Q: What does PBEsol give for monoclinic Ti2PdNiSi4 [Pm, #6] (sheared by +2.25% between the [010] and [001] axes)?
A: The total energy per atom referenced to zero strain is 2.447 meV per atom and the τ is 2.466 GPa.

Q: What does LAK give for cubic VFeCoGe [F-43m, #216] (-2.25% strain applied along the [111] axis) (remark: doubtful)?
A: The near-Fermi-level density of states (DOS, window half-width ≈ 0.2 eV) is 0.292 states/eV per atom, the Fermi velocity averaged over the Fermi surface is 2.199 10⁵ m/s, the spin polarization ratio near the Fermi energy is 39.83 % and the maximum site-projected spin moment is 1.394 μB.

Q: What does PET-OMat-S (machine-learned potential) give for tetragonal TaTiCo6 [P4/mmm, #123]?
A: The G_Hill is 105.7 GPa, the Hill-averaged Young's modulus is 271.4 GPa, the elastic constant C11 is 287.0 GPa, the elastic constant C12 is 171.5 GPa, the elastic constant C13 is 170.4 GPa and the elastic constant C33 is 285.2 GPa.

Q: What does r2SCAN give for CoPdSbAs [Pmm2] (+2.4% biaxial strain in the (001) plane) (remark: doubtful: the k-mesh, or the interpolation on it, may be too coarse)?
A: The near-Fermi-level density of states (DOS, window half-width ≈ 0.2 eV) is 0.569 states/eV per atom.